| crystal | space group | theory | D(E) averaged from about 0.2 eV below to about 0.2 eV above E_F [states/eV per atom] |
|---|---|---|---|
| Ti3VSi2Ge2 | Pm | DFT (r2SCAN) | 0.573 |